Computed values

| Compound | Space group | Case | Functional | Remark | Result |
|---|---|---|---|---|---|
| hexagonal Mg3BN3 | - | substitutional germanium on the boron site, 1 in 8 | HSE06 | - | length of lattice vector a 3.541 angstrom; length of lattice vector c 16.21 angstrom; mean dopant-site bond length (CN = 2) 1.751 angstrom; relative change in volume per atom 1.575 % |
| Sr2P(11-20) slab | R-3m | 6.7 Å film | vdW-DF | - | DOS within ~0.2 eV of EF 0.660 states/eV per atom |
| YMn2GeSi | I4mm | (100) surface, 7.7 Å film | r2SCAN | - | DOS within ~0.2 eV of EF 0.515 states/eV per atom; spin polarisation of the electronic states near the Fermi level -5.86 %; maximum site-projected spin moment 3.333 Bohr magnetons |
| Ti6NO2 | P-31m | neutral interstitial boron atom, 27-atom cell, from the pure elements | r2SCAN | - | E_f -0.45 eV |
| CaPt2Zn | C2/m | neutral Zn vacancy (site 1 of 2), 36-atom cell | r2SCAN | - | DOS within ~0.4 eV of EF 0.374 states/eV per atom |
| ordered K0.5Rb1.5TeBr4I2 | Pm | - | PET-OMAD-S+D3(BJ) (machine-learned potential) | - | cell volume per atom 34.0 Å³/atom |
| HfV2Ag2 | Cmcm | - | MACE-MPA-0 (machine-learned potential) | doubtful: the cell and its end members may not have kept one structure | mixing energy relative to V3Ag2 and Hf3Ag2 in the I4/mmm structure -20.84 meV/atom |
| HfSnS2Te2 | P3m1 | neutral tellurium on the tin site (next to 6 Te), 36-atom cell | rVV10 | - | average outward displacement of the defect's nearest neighbors 0.099 angstrom; maximum displacement of a host atom from its unrelaxed position 0.340 angstrom |
| phi-AgIn2 | I4/mcm | - | PET-OMat-S (machine-learned potential) | - | elastic modulus C44 7.33 GPa; VRH Poisson's ratio 0.418; longitudinal sound velocity vl (polycrystalline) 2.774 km s⁻¹; transverse sound velocity vt of the polycrystalline aggregate 1.042 km s⁻¹; elastic Debye temperature θD 123.1 K |
| CoAg2Cu3 | P-3m1 | - | r2SCAN | - | elastic modulus C13 87.77 GPa; elastic modulus C33 214.8 GPa; elastic modulus C44 33.09 GPa; maximum site-projected spin moment 2.030 Bohr magnetons; VRH Poisson's ratio 0.357; longitudinal sound velocity vl (polycrystalline) 4.540 km s⁻¹ |
| Y2CrMnO6 | P21/c | - | PBEsol+DMFT | not the ground state | largest long-lived d-shell local moment in the paramagnetic state 3.845 Bohr magnetons; largest instantaneous d-shell magnetic moment 3.927 Bohr magnetons |
| Al2GeSe | I-42d | (110) surface, 8.1 Å film | HSE06 | - | CBM depth below vacuum 3.96 eV |
| NbAsSe5 | P21/m | 2D form, 1 layer | rVV10 | - | energy of cleavage 0.53 J/m2 |
| La2Cu3MnGe4 | C222 | substitutional silicon on the germanium site (site 1 of 3), 1 in 12 | HSE06 | - | DOS within ~0.4 eV of EF 0.220 states/eV per atom; spin polarisation of the electronic states near the Fermi level 18.40 %; total magnetic moment per cell 12.58 Bohr magnetons; maximum site-projected spin moment 4.208 Bohr magnetons |
| V2CoNi2Si4(11-20) slab | P3m1 | 3.8 Å film | PBEsol | - | DOS within ~0.2 eV of EF 0.788 states/eV per atom; spin polarisation of the electronic states near the Fermi level 22.44 %; maximum site-projected spin moment 1.745 Bohr magnetons |
| ordered PbS0.25Te0.625Se0.125 | P2/m | - | PBEsol | - | cell volume per atom 30.5 Å³/atom |
| HfRhPtZn | I-4m2 | substitutional gallium on the platinum site, 1 in 8 | r2SCAN | - | ΔE_sub 2.10 eV |
| Rb2TeN2 | C2/c | substitutional silicon on the nitrogen site, 1 in 12 | HSE06 | - | calculated gap between the highest occupied and lowest unoccupied levels 1.299 eV; total magnetic moment per cell 1 Bohr magnetons; maximum site-projected spin moment 0.232 Bohr magnetons |
| Hf5In(110) slab | P4/mmm | 6.6 Å film | HSE06 | doubtful: it includes the strain energy of another functional's geometry | surface energy per unit area 1.70 J/m2 |
| ordered Mg0.2Hg0.8S0.2Te0.8(100) slab | Imm2 | 9.1 Å film | PBEsol | - | ionisation energy 5.04 eV |
| ordered Ga0.5Al0.5Bi(110) slab | I-42d | 4.5 Å film | HSE06 | - | calculated E_gap 1.35 eV |
| ordered In0.5Ga0.5Sb | R3m | neutral antimony on the gallium site (site 1 of 2), 32-atom cell | HISS | - | DOS within ~0.4 eV of EF 0.115 states/eV per atom |
| ScPt2In | P4/mmm | - | PET-MAD-S 1.6 (machine-learned potential) | - | elastic modulus C44 52.34 GPa; VRH Poisson's ratio 0.388 |
| BSi2P | I-42d | - | HSE06 | - | incompressibility 129 GPa |
| ordered Sn0.5Si1.5GeC | Pm | neutral tin on the silicon site (site 5 of 6), 32-atom cell, from the pure elements | r2SCAN | - | E_f 1.04 eV |
| Hf2Zr2N3 | C2/m | - | r²SCAN+D3(BJ)-ATM | - | cell volume per atom 13.5 Å³/atom |
| ordered SrTa0.5Nb0.5O3 | Fm-3m | - | r2SCAN | doubtful: two programs disagree under PBEsol | reflectivity at 589 nm 41.97 %; refractive index at 589 nm 0.364; optical extinction coefficient at a wavelength of 589 nm 0.805; optical extinction coefficient at a wavelength of 193 nm 0.861 |
| HfWSi | Pnma | substitutional bismuth on the silicon site, 1 in 8 | r²SCAN+rVV10 | - | DOS within ~0.4 eV of EF 0.423 states/eV per atom |
| CoV2Se4 | C2/m | - | PBEsol+DMFT | - | largest long-lived d-shell local moment in the paramagnetic state 0.647 Bohr magnetons; largest instantaneous d-shell magnetic moment 1.969 Bohr magnetons; QP mass enhancement 1.862 |
| Cs4Sn3PbBr12 | I4/m | - | LDA | doubtful: it includes the strain energy of another functional's geometry | mixing energy relative to CsPbBr3 and CsSnBr3 in the P4/mbm structure 0.441 meV/atom |
| BaLaNO | R3m | Hf substituting for La, 1 in 7 | r2SCAN | - | calculated largest eigenvalue gap in the neighborhood of the Fermi level 1.114 eV; calculated gap between the highest occupied and lowest unoccupied levels 0.000 eV |
| ZrNb2N(100) slab | P4/nmm | 9.8 Å film | r²SCAN+SOC | - | DOS within ~0.2 eV of EF 0.786 states/eV per atom |